First-principles data

Crystal  System  Functional  Remark  Result
gaseous MoCl3(NCMe)  name: (acetonitrile)trichloromolybdenum  ωB97M-V//ωB97X-D3(BJ)  not checked against measurements  vertical photodetachment energy of the anion in its rearranged form 3.23 eV
amorphous oxide with a metal composition of In:Ga:Zn = 1:4:1  O atom (bonded to 3 Ga at 1.88 to 2.00 Å), defect-free, quenched sample 3  r²SCAN with semicore states  such values missed their lab check; a learned potential made the glass  ¹⁷O quadrupolar coupling constant C_Q 4.35 MHz